[r²SCAN] orthorhombic VO₂F (space group Pna2₁, #33): magnetic moment per atom = 0.00 μB per atom
[r²SCAN] sulvanite Cu₃NbSe₄: magnetic moment per atom = 0.00 μB per atom
[GGA-PBEsol] rhombohedral SrPt₂Ga (space group R-3m, #166): magnetic moment per atom = 0.00 μB per atom
[r²SCAN] LiAlC (space group Pnma): magnetic moment per atom = 0.00 μB per atom
[GGA-PBEsol] YPd3H (space group P63/mmc): magnetic moment per atom = 0.00 μB per atom
[r²SCAN] orthorhombic ScOF (space group Imma, #74): magnetic moment per atom = 0.00 μB per atom
[r²SCAN] hexagonal MnH₃AsO₆ (space group P6₃, #173) (remark: the magnetic order is undecided): magnetic moment per atom = 0.00 μB per atom
[GGA-PBEsol] monoclinic Li₂ZnAl₂O₅ (space group P2₁, #4): magnetic moment per atom = 0.00 μB per atom
[r²SCAN] monoclinic Ba₂Cu₂ThS₅ (space group C2/m, #12): magnetic moment per atom = 0.00 μB per atom
[rev-vdW-DF2] tetragonal MgNH (space group P4/nmm, #129): magnetic moment per atom = 0.00 μB per atom
[r²SCAN] triclinic RbGeBrF₃ (space group P1, #1): magnetic moment per atom = 0.00 μB per atom
[r²SCAN] anti-Th3P4-type La₄Sb₃: magnetic moment per atom = 0.00 μB per atom
[GGA-PBEsol] rhombohedral Sr₂AgGaI (space group R3m, #160): magnetic moment per atom = 0.00 μB per atom
[r2SCAN+D3] Li2NH (space group P21/m): magnetic moment per atom = 0.00 μB per atom
[r2SCAN+rVV10] hexagonal NaN₃ (space group P6₃/mmc, #194): magnetic moment per atom = 0.00 μB per atom
[r²SCAN] beta-CdUO₄: magnetic moment per atom = 0.00 μB per atom